Simulation summary

At the r²SCAN level, the ordered Hf0.5Zr0.5N (10-14) surface (No. 166) shows an E_vac − EF of 2.10 eV. According to r²SCAN, the Sc3As2Te (10-10) surface (No. 194) has an E_vac − EF of 3.79 eV. At the r²SCAN level, the Co3TiO8 (001) surface (No. 71) shows an E_vac − EF of 7.29 eV. At the r²SCAN level, the (130) surface of Ta5W2Mo2B2 (Cmmm) shows an E_vac − EF of 4.03 eV. At the r²SCAN level, the Zr6S (101) surface (No. 22) shows an E_vac − EF of 3.63 eV. At the r²SCAN level, the (102) surface of ThIrSb3 (Pbcm) shows an E_vac − EF of 4.27 eV. According to r2SCAN+rVV10, the NbMo2Tc3 (21-32) surface (No. 164) has an E_vac − EF of 4.23 eV. According to r²SCAN, the Cr3SiB4 (111) surface (No. 47) has an E_vac − EF of 4.89 eV.